r2SCAN gives the Pt-Cu-Ga compound Pt3Cu3Ga2 (Pmmm) an electrons per atom (filled shells, Ga 4p) of 2.3 and a band centre from the Fermi level (filled shells, Ga 4p) of -4.96 eV.

r2SCAN+rVV10 gives TlGdAgTe3 (thallium gadolinium silver telluride) (Cmcm) an electrons per atom (filled shells, Gd 4f) of 7.1, a band centre from the Fermi level (filled shells, Gd 4f) of -4.95 eV, an electrons per atom (filled shells, Te 5s) of 1.8, a band centre from the Fermi level (filled shells, Te 5s) of -10.51 eV, an electrons per atom (filled shells, Te 5p) of 4.4 and a band centre from the Fermi level (filled shells, Te 5p) of -1.84 eV.

r2SCAN+rVV10 gives NiTiTe2 (nickel titanium telluride) (Cmce) an electrons per atom (filled shells, Ni 3d) of 8.9, a band centre from the Fermi level (filled shells, Ni 3d) of -2.10 eV, an electrons per atom (filled shells, Ti 3d) of 2.9, a band centre from the Fermi level (filled shells, Ti 3d) of -2.16 eV, an electrons per atom (filled shells, Te 5s) of 1.8 and a band centre from the Fermi level (filled shells, Te 5s) of -11.67 eV.

r2SCAN+rVV10 gives Cs3HF2 (I4/mmm) an electrons per atom (filled shells, Cs 5p) of 5.9, a band centre from the valence band top (filled shells, Cs 5p) of -8.34 eV, an electrons per atom (filled shells, H 1s) of 1.6, a band centre from the valence band top (filled shells, H 1s) of -0.63 eV, an electrons per atom (filled shells, F 2p) of 5.8 and a band centre from the valence band top (filled shells, F 2p) of -3.45 eV.

r2SCAN predicts that the La-Fe-Co compound La2FeCo2 (Immm) has an electrons per atom (filled shells, Co 3d) of 7.9 and a band centre from the Fermi level (filled shells, Co 3d) of -1.82 eV.

r2SCAN+rVV10 gives Zr4SiTe5 (C2/m) an electrons per atom (filled shells, Te 5p) of 4.4 and a band centre from the Fermi level (filled shells, Te 5p) of -2.86 eV.

r2SCAN+rVV10 predicts that Sn3Te2Se (P-3m1) has an electrons per atom (filled shells, Sn 5s) of 1.9, a band centre from the Fermi level (filled shells, Sn 5s) of -6.74 eV, an electrons per atom (filled shells, Sn 5p) of 1.9, an electrons per atom (filled shells, Te 5s) of 1.8, a band centre from the Fermi level (filled shells, Te 5s) of -11.97 eV and an electrons per atom (filled shells, Te 5p) of 4.3.

r2SCAN gives YbRhF6 (Fm-3m) an electrons per atom (filled shells, Yb 5d) of 0.9, a band centre from the valence band top (filled shells, Yb 5d) of -4.62 eV, an electrons per atom (filled shells, Yb 4f) of 13, a band centre from the valence band top (filled shells, Yb 4f) of -1.85 eV, an electrons per atom (filled shells, Rh 4d) of 7.0 and a band centre from the valence band top (filled shells, Rh 4d) of -1.86 eV.

r2SCAN predicts that Y2RhGa2 (C2/m) has an electrons per atom (filled shells, Ga 4p) of 2.3 and a band centre from the Fermi level (filled shells, Ga 4p) of -2.12 eV.

r2SCAN predicts that YAuSi (yttrium gold silicide) (P63/mmc) has an electrons per atom (filled shells, Y 4d) of 2.0, a band centre from the Fermi level (filled shells, Y 4d) of -2.81 eV, an electrons per atom (filled shells, Au 5d) of 9.5, a band centre from the Fermi level (filled shells, Au 5d) of -5.72 eV, an electrons per atom (filled shells, Si 3p) of 3.4 and a band centre from the Fermi level (filled shells, Si 3p) of -2.98 eV.

r2SCAN predicts that AgAuTe (silver gold telluride) (F-43m) has an electrons per atom (filled shells, Ag 4d) of 9.9, a band centre from the Fermi level (filled shells, Ag 4d) of -4.29 eV, an electrons per atom (filled shells, Au 5d) of 9.7, a band centre from the Fermi level (filled shells, Au 5d) of -4.67 eV, an electrons per atom (filled shells, Te 5s) of 1.9 and a band centre from the Fermi level (filled shells, Te 5s) of -11.92 eV.

r2SCAN gives the Y-Fe-Co-Ni compound Y3Fe6Co2Ni (R-3m) an electrons per atom (filled shells, Y 4d) of 2.4, a band centre from the Fermi level (filled shells, Y 4d) of -2.29 eV, an electrons per atom (filled shells, Fe 3d) of 6.7, a band centre from the Fermi level (filled shells, Fe 3d) of -2.79 eV, an electrons per atom (filled shells, Co 3d) of 7.8 and a band centre from the Fermi level (filled shells, Co 3d) of -2.76 eV.

r2SCAN gives the Y-Mg-Ru compound Y4Mg3Ru2 (P2/m) an electrons per atom (filled shells, Y 4d) of 2.2, a band centre from the Fermi level (filled shells, Y 4d) of -1.64 eV, an electrons per atom (filled shells, Ru 4d) of 7.6 and a band centre from the Fermi level (filled shells, Ru 4d) of -2.13 eV.

r2SCAN predicts that TiPd9In2 (P4/mmm) has an electrons per atom (filled shells, In 5p) of 1.9 and a band centre from the Fermi level (filled shells, In 5p) of -3.65 eV.

r2SCAN gives NiIrB (nickel iridium boride) (F-43m) an electrons per atom (filled shells, Ni 3d) of 8.8, a band centre from the Fermi level (filled shells, Ni 3d) of -2.09 eV, an electrons per atom (filled shells, Ir 5d) of 7.9, a band centre from the Fermi level (filled shells, Ir 5d) of -3.72 eV, an electrons per atom (filled shells, B 2p) of 2.6 and a band centre from the Fermi level (filled shells, B 2p) of -5.15 eV.

r2SCAN+rVV10 gives PbZn2Br6 (lead zinc bromide) (C2/c) an electrons per atom (filled shells, Pb 6s) of 2.0, a band centre from the valence band top (filled shells, Pb 6s) of -6.45 eV, an electrons per atom (filled shells, Pb 6p) of 1.4, an electrons per atom (filled shells, Zn 3d) of 10, a band centre from the valence band top (filled shells, Zn 3d) of -5.85 eV and an electrons per atom (filled shells, Br 4p) of 5.5.

r2SCAN predicts that dicalcium nitride (Fd-3m) has an electrons per atom (filled shells, N 2p) of 4.9 and a band centre from the Fermi level (filled shells, N 2p) of -2.44 eV.

r2SCAN+rVV10 predicts that Ni(O2)2(SO4)2 (P-1) has an electrons per atom (filled shells, Ni 3d) of 8.0, a band centre from the Fermi level (filled shells, Ni 3d) of -3.79 eV, an electrons per atom (filled shells, S 3p) of 1.2, a band centre from the Fermi level (filled shells, S 3p) of -7.32 eV, an electrons per atom (filled shells, O 2p) of 4.4 and a band centre from the Fermi level (filled shells, O 2p) of -4.48 eV.

r2SCAN predicts that Ga2MoO6 (gallium molybdenum oxide) (P42/mnm) has an electrons per atom (filled shells, Ga 4s) of 0.5, a band centre from the valence band top (filled shells, Ga 4s) of -6.36 eV, an electrons per atom (filled shells, Ga 4p) of 0.7, a band centre from the valence band top (filled shells, Ga 4p) of -4.32 eV, an electrons per atom (filled shells, Mo 4d) of 3.2 and a band centre from the valence band top (filled shells, Mo 4d) of -4.70 eV.

r2SCAN predicts that CsAgCdO2 (cesium silver cadmium oxide) (Cmme) has an electrons per atom (filled shells, O 2p) of 5.2 and a band centre from the valence band top (filled shells, O 2p) of -2.14 eV.

r2SCAN+U predicts that Mg2Fe3O8 (magnesium iron oxide) (C2/m) has an electrons per atom (filled shells, Fe 3d) of 5.6, a band centre from the Fermi level (filled shells, Fe 3d) of -6.11 eV, an electrons per atom (filled shells, O 2p) of 5.1 and a band centre from the Fermi level (filled shells, O 2p) of -3.28 eV.

r2SCAN predicts that the Ti-Mn-Ga compound TiMnGa4 (P4/mmm) has an electrons per atom (filled shells, Ti 3d) of 3.0, a band centre from the Fermi level (filled shells, Ti 3d) of -2.19 eV, an electrons per atom (filled shells, Mn 3d) of 5.9, a band centre from the Fermi level (filled shells, Mn 3d) of -2.18 eV, an electrons per atom (filled shells, Ga 4s) of 1.1 and a band centre from the Fermi level (filled shells, Ga 4s) of -6.79 eV.

r2SCAN predicts that the La-Mg-In compound La3Mg4In4 (Immm) has an electrons per atom (filled shells, La 5d) of 2.2, a band centre from the Fermi level (filled shells, La 5d) of -1.47 eV, an electrons per atom (filled shells, La 4f) of 0.1, a band centre from the Fermi level (filled shells, La 4f) of -0.95 eV, an electrons per atom (filled shells, In 5s) of 1.3 and a band centre from the Fermi level (filled shells, In 5s) of -5.49 eV.

r2SCAN gives Y2RuGeSi (C2/m) an electrons per atom (filled shells, Y 4d) of 2.1, a band centre from the Fermi level (filled shells, Y 4d) of -2.27 eV, an electrons per atom (filled shells, Ru 4d) of 7.5, a band centre from the Fermi level (filled shells, Ru 4d) of -2.38 eV, an electrons per atom (filled shells, Ge 4s) of 1.3 and a band centre from the Fermi level (filled shells, Ge 4s) of -9.22 eV.